Calculations on Al4ThHo (space group P6/mmm) (compare: mixture) with BEEF-vdW yield a formation energy in BEEF-vdW of -0.465 eV per atom, a spread of the formation energy over BEEF-vdW's ensemble of 0.057 eV per atom, a spread of the energy above the mixture of its competing phases of 22 meV per atom and a share of the ensemble in which it lies below the mixture of its competing phases of 25 %.

Calculations on AgPdY2 (space group Fm-3m) (compare: mixture) with BEEF-vdW yield a formation energy in BEEF-vdW of -0.590 eV per atom, a spread of the formation energy over BEEF-vdW's ensemble of 0.114 eV per atom, a spread of the energy above the mixture of its competing phases of 14 meV per atom and a share of the ensemble in which it lies below the mixture of its competing phases of 5 %.